Calculated properties

Within r2SCAN+rVV10, a free-standing (111) film of 5 cation layers cut from polar orthorhombic (Pca21) Hf0.5Zr0.5O2 (polar axis c, Hf and Zr in alternate planes, with 1 × (O²⁻ added on the positive face and O²⁻ taken off on the negative face) per 45 Å² cell) (remark: not checked against measurements; it may have no barrier to the lower form; only metastable) is found to have a relative change in interlayer spacing from the bulk value for cation layers 1 and 2 (layer 1 at the positive face of the polarisation) of 1.3 %, a relative change in interlayer spacing from the bulk value for cation layers 2 and 3 (layer 1 at the positive face of the polarisation) of -0.8 %, a relative change in interlayer spacing from the bulk value for cation layers 3 and 4 (layer 1 at the positive face of the polarisation) of 0.4 % and a relative change in interlayer spacing from the bulk value for cation layers 4 and 5 (layer 1 at the positive face of the polarisation) of -0.3 %. Within r2SCAN+rVV10, a free-standing (100) slab of tetragonal (P42/nmc) ZrO2 with 8 cation layers (indices for (a, b, c) = (3.6, 3.6, 5.2) Å, 3 HF(ads) per 37 Å² on each side) (remark: not checked against measurements; it may have no barrier to the lower form; sensitive to the arrangement of H; only metastable) is found to have a percent change in the distance between cation planes 1 and 2 with respect to the bulk (counting from the side with the higher vacuum level) of -2.5 %, a percent change in the distance between cation planes 2 and 3 with respect to the bulk (counting from the side with the higher vacuum level) of 0.6 %, a percent change in the distance between cation planes 3 and 4 with respect to the bulk (counting from the side with the higher vacuum level) of -0.8 %, a percent change in the distance between cation planes 4 and 5 with respect to the bulk (counting from the side with the higher vacuum level) of 0.3 %, a percent change in the distance between cation planes 5 and 6 with respect to the bulk (counting from the side with the higher vacuum level) of 2.1 % and a percent change in the distance between cation planes 6 and 7 with respect to the bulk (counting from the side with the higher vacuum level) of 2.3 %.